Simulation summary

[PET-OMat-S (machine-learned potential)] MgZnSc4Se8 [F-43m]: shear modulus (VRH average) = 22.21 GPa, VRH-averaged elastic modulus E = 59.11 GPa, highest Γ-point phonon frequency of the simulation cell = 286.9 1/cm, MgSc₂Se₄–ZnSc₂Se₄ mixing energy (I41/amd endmembers as reference) = 1.393 meV/atom, polycrystalline Poisson's ratio ν (Hill average) = 0.331, longitudinal sound speed in the polycrystalline material = 4.516 km s⁻¹
[PET-OMat-S (machine-learned potential)] AlAs₃GaIn [P3m1, trigonal]: shear modulus (VRH average) = 32.30 GPa, VRH-averaged elastic modulus E = 81.46 GPa, elastic constant C11 = 104.4 GPa, elastic constant C12 = 34.52 GPa, elastic constant C13 = 29.64 GPa, elastic constant C33 = 114.5 GPa
[PBEsol] PbSnTe₂ [P4/mmm, tetragonal]: shear modulus (VRH average) = 29.17 GPa, VRH-averaged elastic modulus E = 72.66 GPa, SnTe–PbTe mixing energy (Fm3̄m endmembers as reference) = 6.983 meV/atom, polycrystalline Poisson's ratio ν (Hill average) = 0.246, longitudinal sound speed in the polycrystalline material = 3.398 km s⁻¹, v_t (polycrystal) = 1.973 km s⁻¹
[PET-MAD-S 1.6 (machine-learned potential)] Hf2ZrN4 [Fd-3m]: shear modulus (VRH average) = 100.0 GPa, VRH-averaged elastic modulus E = 261.3 GPa, elastic constant C11 = 326.1 GPa, elastic constant C12 = 173.6 GPa, elastic constant C44 = 120.0 GPa, highest Γ-point phonon frequency of the simulation cell = 816.7 1/cm
[EAM (force field)] AgAu [P4/mmm, tetragonal]: shear modulus (VRH average) = 34.50 GPa, VRH-averaged elastic modulus E = 95.49 GPa, enthalpy of mixing ΔH_mix with respect to pure Fm3̄m silver and Fm3̄m gold = 1.003 meV/atom
[PET-OMat-S (machine-learned potential)] Ge₄S₃Se₅ [C2, monoclinic]: shear modulus (VRH average) = 11.99 GPa, VRH-averaged elastic modulus E = 29.17 GPa
[PET-OMat-S (machine-learned potential)] Cd₂Mn₃Te₅ [R3m, rhombohedral] (remark: not the ground state): shear modulus (VRH average) = 11.64 GPa, VRH-averaged elastic modulus E = 31.46 GPa
[LDA] BiSbTe₃ [R3m, rhombohedral]: shear modulus (VRH average) = 25.45 GPa, VRH-averaged elastic modulus E = 63.39 GPa, elastic constant C11 = 83.19 GPa, elastic constant C12 = 21.42 GPa, elastic constant C13 = 29.33 GPa, elastic constant C33 = 52.53 GPa
[PET-OMAD-S (machine-learned potential)] Br₃Cd₂ClHg₂P₄Zn₄ [Fmm2, orthorhombic]: shear modulus (VRH average) = 14.93 GPa, VRH-averaged elastic modulus E = 39.71 GPa, highest Γ-point phonon frequency of the simulation cell = 383.1 1/cm, CdHgZn₂P₂Br₂–CdHgZn₂P₂Cl₂ mixing energy (Pmm2 endmembers as reference) = -0.212 meV/atom, polycrystalline Poisson's ratio ν (Hill average) = 0.329, longitudinal sound speed in the polycrystalline material = 3.341 km s⁻¹
[PBEsol] hexagonal diamond Si [P6₃/mmc, hexagonal]: shear modulus (VRH average) = 60.59 GPa, VRH-averaged elastic modulus E = 149.6 GPa, elastic constant C11 = 185.2 GPa, elastic constant C12 = 54.08 GPa, elastic constant C13 = 38.61 GPa, elastic constant C33 = 211.2 GPa [experiment: Si (Fd-3m): shear modulus = 66.6 GPa (isotropic aggregate from single-crystal elastic constants); Si (phase not stated): Young's modulus = 164 GPa (polycrystal, indentation modulus, as-grown fluidized-bed granules, nanoindentation)]
[SevenNet-0 (machine-learned potential)] LuO₆Sc₂Y [R3, rhombohedral]: shear modulus (VRH average) = 67.39 GPa, VRH-averaged elastic modulus E = 171.9 GPa, elastic constant C11 = 276.9 GPa, elastic constant C12 = 114.3 GPa, elastic constant C13 = 63.36 GPa, elastic constant C33 = 168.4 GPa
[MACE-MPA-0 (machine-learned potential)] NaO₂Sb [C2/c, monoclinic]: shear modulus (VRH average) = 18.81 GPa, VRH-averaged elastic modulus E = 48.21 GPa, polycrystalline Poisson's ratio ν (Hill average) = 0.282, longitudinal sound speed in the polycrystalline material = 3.682 km s⁻¹, v_t (polycrystal) = 2.030 km s⁻¹, Debye characteristic temperature from elastic data = 266.9 K
[PET-OMat-S (machine-learned potential)] CdHgSTe [Cm]: shear modulus (VRH average) = 10.40 GPa, VRH-averaged elastic modulus E = 28.58 GPa, polycrystalline Poisson's ratio ν (Hill average) = 0.374, longitudinal sound speed in the polycrystalline material = 2.884 km s⁻¹, v_t (polycrystal) = 1.294 km s⁻¹, Debye characteristic temperature from elastic data = 137.5 K
[PET-OMAD-S+D3(BJ) (machine-learned potential)] Ga₂SeTe [P3̄m1, trigonal]: shear modulus (VRH average) = 21.88 GPa, VRH-averaged elastic modulus E = 54.68 GPa, elastic constant C11 = 86.48 GPa, elastic constant C12 = 25.44 GPa, elastic constant C13 = 14.89 GPa, elastic constant C33 = 54.74 GPa
[SevenNet-0 (machine-learned potential)] Si6GeC2Sn3 [Cm] (remark: doubtful: it relaxed to a cell whose proportions differ from the given one's by over 8%): shear modulus (VRH average) = 24.63 GPa, VRH-averaged elastic modulus E = 66.01 GPa, highest Γ-point phonon frequency of the simulation cell = 685.0 1/cm, polycrystalline Poisson's ratio ν (Hill average) = 0.340, longitudinal sound speed in the polycrystalline material = 4.767 km s⁻¹, v_t (polycrystal) = 2.347 km s⁻¹
[PET-MAD-S 1.6 (machine-learned potential)] Hg₃Se₅TeZn₃ [P31m, trigonal]: shear modulus (VRH average) = 18.23 GPa, VRH-averaged elastic modulus E = 48.78 GPa, highest Γ-point phonon frequency of the simulation cell = 203.5 1/cm, HgZnSe₂–HgZnTe₂ mixing energy (P3m1 endmembers as reference) = -0.891 meV/atom
[MACE-MPA-0 (machine-learned potential)] Si8Ge3C3Sn2 [P3m1] (remark: doubtful: it relaxed to a cell whose proportions differ from the given one's by over 8%): shear modulus (VRH average) = 16.74 GPa, VRH-averaged elastic modulus E = 46.45 GPa, elastic constant C11 = 84.27 GPa, elastic constant C12 = 45.15 GPa, elastic constant C13 = 74.98 GPa, elastic constant C33 = 120.5 GPa
[MACE-MPA-0+D3(BJ) (machine-learned potential)] AlInO₃ [R32, rhombohedral]: shear modulus (VRH average) = 89.65 GPa, VRH-averaged elastic modulus E = 233.1 GPa, elastic constant C11 = 345.8 GPa, elastic constant C12 = 163.9 GPa, elastic constant C13 = 116.6 GPa, elastic constant C33 = 283.3 GPa
[PBEsol] As₅Ga₃In₂ [C2, monoclinic]: shear modulus (VRH average) = 33.15 GPa, VRH-averaged elastic modulus E = 84.06 GPa, polycrystalline Poisson's ratio ν (Hill average) = 0.268, Vickers hardness H_V from an empirical formula = 5.006 GPa, longitudinal sound speed in the polycrystalline material = 4.391 km s⁻¹, v_t (polycrystal) = 2.473 km s⁻¹
[SevenNet-l3i5 (machine-learned potential)] Cu₂HfZr₃ [Cm, monoclinic] (remark: doubtful: it relaxed to a cell whose proportions differ from the given one's by over 8%): shear modulus (VRH average) = 16.57 GPa, VRH-averaged elastic modulus E = 46.84 GPa, highest Γ-point phonon frequency of the simulation cell = 184.7 1/cm, CuZr₂–CuHf₂ mixing energy (C2/m endmembers as reference) = 3.458 meV/atom
[PET-OMAD-S+D3(BJ) (machine-learned potential)] MoS₅TeW₂ [Cm, monoclinic]: shear modulus (VRH average) = 49.87 GPa, VRH-averaged elastic modulus E = 122.5 GPa, polycrystalline Poisson's ratio ν (Hill average) = 0.229
[PET-MAD-S 1.6 (machine-learned potential)] PdPtSTe [Pmm2, orthorhombic]: shear modulus (VRH average) = 12.28 GPa, VRH-averaged elastic modulus E = 35.28 GPa
[PET-OMAD-S+D3(BJ) (machine-learned potential)] AlAs₅In₆P₂ [Cm, monoclinic]: shear modulus (VRH average) = 27.50 GPa, VRH-averaged elastic modulus E = 72.11 GPa, polycrystalline Poisson's ratio ν (Hill average) = 0.311, Vickers hardness H_V from an empirical formula = 4.153 GPa
[PET-MAD-S 1.6 (machine-learned potential)] Al7Ga2P3As6 [Cm]: shear modulus (VRH average) = 41.97 GPa, VRH-averaged elastic modulus E = 105.1 GPa, highest Γ-point phonon frequency of the simulation cell = 422.6 1/cm, Ga₃PAs₂–Al₃PAs₂ mixing energy (P3m1 endmembers as reference) = 2.841 meV/atom, polycrystalline Poisson's ratio ν (Hill average) = 0.252, Vickers hardness H_V from an empirical formula = 6.337 GPa